## orthorhombic intermetallic W₅Ag (space group Cmmm)
DFT-HSE06 results
density of states within about 0.2 eV of the Fermi level: 0.561 states/eV per atom

## MoTe₂ (molybdenum telluride), Mo-site Nb (NbMo) in a sheet, 1 in 12
DFT-r2SCAN results
remark: doubtful
substitution energy: -0.57 eV

## Sc12In3Sn (space group P4/mmm)
r²SCAN+SOC results
density of states within about 0.4 eV of the Fermi level: 1.465 states/eV per atom

## AcPtI, sheet
DFT-r2SCAN results
lattice constant a: 4.555 Å
height between the outermost atoms: 8.448 Å